DFT results

1. Zr6RhPd (R-3): DFT-r2SCAN zirconium electric field gradient (Vzz) 13.0 ×10²¹ V/m², asymmetry parameter of the electric field gradient at Zr 0.23, Zr quadrupolar coupling constant CQ (absolute value) 55.2 MHz, max. NQR freq. (Zr) 16.4 MHz, rhodium electric field gradient (Vzz) 3.65 ×10²¹ V/m², asymmetry parameter of the electric field gradient at Rh 0.02
2. Rb4CaPu3O12 (Im-3m): r2SCAN+U formation enthalpy -2.61 eV atom⁻¹